| Compound | Case | Functional | Remark | CTL (+2/+1) relative to the o-Hf0.5Zr0.5O2 VBM [eV] | Transition level below conduction band of orthorhombic Hf0.5Zr0.5O2 (+2/+1) [eV] | Trap energy E_T − E_V for the +2/+1 transition, with respect to the a-Al2O3 valence band [eV] | Trap level (+2/+1) below E_C of a-Al2O3 [eV] |
|---|---|---|---|---|---|---|---|
| O vacancy in the interfacial region of orthorhombic Hf0.5Zr0.5O2(100) on amorphous Al2O3 | 0.0 Å into the amorphous Al2O3 from interface 1, at a site bonded to 2 Al + 1 Hf + 1 Zr | HSE06 hybrid DFT | one site in one model; a lower structure may be missing; this method missed its lab check | 4.23 | 1.34 | 3.89 | 1.55 |